Q: What does r2SCAN with HSE06 band edges give for La incorporated on the Zr sublattice in HfZrO4 (hafnium zirconate) [P-1] (atomically ordered alloy) (remark: this method missed its lab check)?
A: The highest stable charge state is 1 e and the minimum stable charge q_min is -1 e.